| compound | space group | case | theory | remark | result |
|---|---|---|---|---|---|
| amorphous In-Ga-Zn oxide (In:Ga:Zn = 5:1:3) | - | O atom (bonded to 3 In and 1 Ga at 1.99 to 2.30 Å), defect-free, quenched sample 6 | r²SCAN with semicore states | such values missed their lab check; a learned potential made the glass | ¹⁷O QCC (C_Q) -1.13 MHz |
| amorphous mixed oxide of indium, gallium and zinc in the atomic proportions 5:1:6 | - | O atom (bonded to 2 In and 2 Zn; 3.07 Å from the defect) at interstitial H (charge +1; as a hydroxyl; nearest metals Zn at 2.4 Å, Ga at 2.6 Å, Zn at 2.6 Å, Zn at 2.7 Å and In at 2.8 Å) | DFT-r2SCAN | such values missed their lab check; a learned potential made the glass | ¹⁷O QCC (C_Q) 3.08 MHz; η (EFG) 0.81 |
| ordered Mg0.75Cd0.25Te | P-43m, #215 | C substituting for Mg, alloy with ordered site occupancies | DD-RSH-CAM | - | no-phonon line energy for electron trapping by the defect in charge state +1 2.01 eV; Franck–Condon relaxation energy on electron trapping by the +1 charge state 0.37 eV; average vibrational quantum for electron capture by a centre of charge +1 22 meV; lower bound on the HR factor for electron capture at charge +1 16.7; classical nonradiative multiphonon (NMP) barrier for electron capture in charge state +1 1.84 eV; emission maximum assuming radiative electron capture by a center of charge +1 1.64 eV |
| Al2SbAs | P-4m2 | Br on As's site, an ordered alloy | r²SCAN+rVV10 | - | number of unpaired electrons (q = +2) 0.0; number of unpaired electrons (q = +1) 1; local magnetic moment on the Br atom in charge state +1, within its PAW sphere 0.01 μ_B |
| Ti3SiC2 | P63/mmc | Sb migration by the vacancy mechanism, on Si's site, paired with a vacancy of Si | optB86b-vdW on r²SCAN geometries | the same calculation in r2SCAN missed its lab check | Q at fixed vacancy concentration 0.67 eV |
| α-cristobalite SiO2(101) at 4.9 NH2/nm² | - | etch step (*O)2Si(OH)2 + H2O(g) + H2O(g) → (*O)Si(OH)3 + *OH + H2O(g) (H2O breaking the Si-O back bond, with a second H2O as the proton's relay; once the site has reacted with 1 H2O), cell area 1.63 nm² | rev-vdW-DF2//r²SCAN+rVV10 | r2SCAN+rVV10 missed its lab check on barriers; a better way to the gas may need less; a higher saddle may lie on the way; a lower path may exist; the surface is metastable, as it has a lower form | overall activation energy (maximum energy rise from any state to any later state, desorption included) 1.22 eV |
| β-Si3N4(0001) with 6.0 Si-H and 6.0 NH per nm² | - | O atom (in HO2; bonded to H and O; donating an H bond to N) of reacted O2 (turned into HO2 (with H from the slab, on Si)), adsorption density 0.67 nm⁻² | r²SCAN ΔSCF on r²SCAN+rVV10 geometries | its lab check passed, but had no case like this; other products may be lower; less sure, as electrons probably drifted into a level that the hole pulls down | binding energy Eb of the oxygen 1s level with respect to the vacuum level of the surface without adsorbates (calibrated to one measured line) 537.39 eV |
| bare Al(111) | - | surface Al atom (bonded to 8 Al, and to C of the adsorbate; 0.2 Å above the adsorbate-free surface's top heavy atom) beside intact adsorbed HCOOH, coverage 0.91 per nm² | r²SCAN+rVV10 | - | smallest bond length d(Al–Al) 2.76 Å; longest Al-Al bond distance 2.96 Å; length of the Al-C bond to the adsorbed species 2.09 Å |
| amorphous oxide of In and Zn in the atomic ratio 1:5 | - | O atom (bonded to 2 In and 2 Zn; 3.19 Å from the defect) at an O vacancy (charge +2; the missing O was bonded to 2 In and 2 Zn; nearest metals Zn at 2.3 Å, Zn at 2.4 Å, In at 2.4 Å, In at 2.7 Å and Zn at 2.9 Å) | LAK on r²SCAN geometries | such values missed their lab check; a learned potential made the glass; the sign means little, as η is near 1 | ¹⁷O QCC (C_Q) 2.02 MHz |
| antipolar orthorhombic (Pbca) ZrO2 with Eu on 12.5% of the cation sites and compensating vacancies on 3.12% of the O sites | - | stress-free, one quasi-random Zr28Eu4O62 cell | DFT-PBEsol | not checked against measurements; a more distorted form of the stress-free polar phase is lower | energy relative to the polar orthorhombic Pca2_1 phase -12.2 meV per formula unit |
| hydroxylated monoclinic ZrO2(-111), with 4.5 bridging OH per nm² | - | surface Zr atom (bonded to 6 O, and to N of the adsorbate; 1.5 Å below the adsorbate-free surface's top heavy atom) beside the adsorbed product of the step O-Hf(NEtMe)3* + H2O → O-Hf(NEtMe)2(OH)* + HNEtMe (earlier: Hf(NEtMe)4 binds at O-H and loses NEtMe as HNEtMe), coverage 0.75 per nm² | r²SCAN ΔSCF on r²SCAN+rVV10 geometries | its lab check passed, but had no case like this; its calibration, in a metal, may not carry over; the product may have lower forms; less sure for a transition metal in a compound | binding energy Eb of the zirconium 3d5/2 level with respect to the vacuum level of the surface without adsorbates (calibrated to one measured line) 186.04 eV |
| gaseous AlMeI2 | - | name: diiodo(methyl)aluminium | binary-encounter-Bethe (BEB) theory on G0W0 levels//ωB97X-D3(BJ) | not checked against measurements | total EI cross section (10 eV) 0.0486 Å²; total EI cross section (12 eV) 1.67 Å²; total EI cross section (15 eV) 4.78 Å²; total EI cross section (20 eV) 9.26 Å²; total EI cross section (30 eV) 14.4 Å²; total EI cross section (50 eV) 17.2 Å² |
| tetragonal strontium titanium oxide | - | Hg substituting for Ti, charge -1, spin 1/2, about C1 symmetry, nucleus: Ti with 6 O at 1.87 to 2.08 Å, 3.93 Å from the atom with the most spin | DFT-HSE06 | this charge is never the stable one; some of the distortion may be the host's own | ⁴⁷Ti isotropic hyperfine coupling constant -7.18 MHz; axial component of the ⁴⁷Ti hyperfine tensor, (A∥ − a_iso)/2 -1.61 MHz; ⁴⁷Ti QCC -20.3 MHz; quadrupole asymmetry parameter 0.22; ∫(ρ↑ − ρ↓) dV over the atom's Voronoi cell 0.013 electrons; l = 0 projected spin population in the atom's PAW sphere 0.002 electrons |
| the reaction TiCpCl3* → Ti(cyclo[CCHCHCHCH])Cl3* + H* on Al-terminated Al3Ti(110) precovered with 7.1 CH3 per nm² | - | 1.4 nm² cell | RPBE//rev-vdW-DF2 | the layer has a lower arrangement that the search missed; the search may have missed a lower arrangement of the layer; the layer is metastable | Ea,app (from the gas-phase reactant) 4.08 eV |
| amorphous mixed oxide of indium, gallium and zinc in the atomic proportions 1:3:6 | - | H atom (of a hydroxyl; nearest O at 0.993 and 1.77 Å; its O has Zn at 1.97 Å (which has 4 O), Zn at 2.07 Å (4 O), In at 2.34 Å (6 O)) at interstitial H (charge +1; as a hydroxyl; nearest metals Zn at 2.3 Å, Zn at 2.4 Å, Zn at 2.5 Å, Zn at 2.6 Å and In at 2.8 Å) | HSE06 on r²SCAN geometries | such values missed their lab check, which had only other elements; a learned potential made the glass; includes a lasting rearrangement of the glass | C_Q(²H) 0.211 MHz; η (EFG) 0.02 |
| initially clean Cu(111) with 1.5 S atoms added per nm² | - | recoil ejection of S from the surface, outward normal impulse on an outermost sulfur atom bound to the surface via 3 copper neighbors, 0.66 nm² simulation cell at 0 K | r²SCAN+rVV10 on r²SCAN geometries | the same calculation in r2SCAN missed its lab check on differences between elements' cohesive energies | frozen-geometry removal energy E_rem of neutral S 4.76 eV |
| Mo-doped Zn2SnO4 (P4122) with 6.25% of the Sn sites substituted (7.7×10²⁰ cm⁻³) | - | periodic neutral impurities, r2SCAN lattice of the undoped host, spin-orbit coupling neglected | LAK on r²SCAN geometries | not checked against measurements; one dopant per cell can't show mixed charge states | number of free carriers per dopant atom in the host bands 0.00 |
| hexagonal lanthanum(III) oxide | - | defect pair of Zr substituting for La and Al substituting for La, charge -1, C1 symmetry, atom: the defect's Al, with 4 O, 1 Zr and 1 La as neighbours | DFT-r2SCAN | - | ωE (stiffest axis, all other atoms clamped) 539 cm⁻¹; Einstein-oscillator wavenumber ν̃_E for one atom vibrating along its second-stiffest axis in an otherwise rigid lattice 512 cm⁻¹; lowest principal Einstein frequency of the atom with the rest of the lattice held fixed 437 cm⁻¹ |
| CH3N(CH3)CH2CH_ad → N(CH3)2_ad + CH2CH_ad on NiSi(010) (Ni/Si-term., b < a < c) | - | - | rev-vdW-DF2 | this method missed its lab check | barrier height from the adsorbed reactant to the transition state 0.90 eV |
| cubic yttrium(III) oxide | Ia-3, #206 | defect pair of the O self-interstitial and interstitial H, charge 0, spin 1/2, about C1 symmetry, nucleus: Y with 6 O at 2.25 to 2.30 Å, 4.18 Å from the atom with the most spin | DD-PBE0 on HSE06 geometries | this charge is never the stable one | ∫(ρ↑ − ρ↓) dV over the atom's Voronoi cell 0.004 electrons |
| atomic Cl adsorbed on Al/Rh-terminated RhAl(110) precovered with 5.9 Cl per nm² | - | 1.01 nm² cell | RPBE//rev-vdW-DF2 | the same calculation in rev-vdW-DF2 missed its lab check on clean surfaces | ΔE_ads (negative for stable adsorption) -2.21 eV; adsorption energy difference from the bare surface (positive if weaker) 0.79 eV |
| α-quartz germanium oxide | P3121, #152 | Al substituting for Ge, charge 0, spin 1/2, about C1 symmetry, nucleus: Ge with 4 O at 1.71 to 1.75 Å, 3.48 Å from the atom with the most spin | PBEsol on HSE06 geometries | HSE06, which gave the structure, may spread the hole too far | germanium-73 quadrupole coupling constant (QCC) 14.7 MHz; ∫(ρ↑ − ρ↓) dV over the atom's Voronoi cell -0.001 electrons |
| niobium(IV) carbide | Fm-3m, #225 | diffusion of interstitial Ge | PBEsol on r²SCAN geometries | not checked against measurements; the ideal crystal is unstable in this method | barrier to long-range 3D migration 3.73 eV; highest saddle-point energy along the Ge diffusion path relative to bulk Ge 11.22 eV; energy cost of the true interstitial over the most stable form, where it replaces a host atom on its site 1.33 eV; direct interstitial hopping barrier (no intermediate substitutional configuration) 2.40 eV |
| amorphous In-Ga-Zn oxide (In:Ga:Zn = 2:3:1) | - | Ga atom (bonded to 4 O; 3.64 Å from the defect) at interstitial H (charge +1; as a hydroxyl; nearest metals Ga at 2.5 Å, Ga at 2.6 Å, Ga at 2.6 Å, Zn at 2.7 Å and In at 2.8 Å) | DFT-r2SCAN | not checked against measurements; a learned potential made the glass; without the cell's charged background, about 0.2 eV higher per unit of positive charge; with the core hole its sign may differ | Ga 1s binding energy shift without final-state effects, relative to the Ga average in the defect-free film -0.18 eV; initial-state Ga 1s core-level binding energy shift relative to the same atom in the defect-free structure -0.01 eV |